Simulation summary

S₄At₂O₁₅ (space group #1)
functional: r2SCAN+rVV10
overall nucleus-to-nucleus thickness of the 2D sheet: 3.08 angstrom
repeat distance per layer in the bulk: 4.11 angstrom
closest atomic contact between neighboring layers: 2.75 angstrom

NiRh₂Se₄(201̄) surface (space group #12), terminated by Se over Rh, Se and Ni
functional: r2SCAN
surface energy σ: 0.45 J m-2

cubic Mg₃As₂ (space group #206), oxygen dopant on an arsenic site (O_As), site 24d at 0.27 0 0.25
functional: HSE06
(+/0) donor level above the valence band: 1.63 eV
(+/0) donor level below the conduction band: 0.42 eV
(0/−) acceptor level above the valence band: 1.72 eV
(0/−) acceptor level below the conduction band: 0.33 eV

chalcopyrite InGaP2 (space group I-42d), Mn on Ga's site
functional: r2SCAN with HSE06 band edges
remark: further charges may be stable
no. of unpaired electrons for defect charge 0: 4
no. of unpaired electrons for defect charge -1: 5